First-principles data

Crystal	System	Theory	Magnetic moment [μB/atom]
FeGaO2I2	atomically thin sheet	hybrid DFT (HSE06)	0.00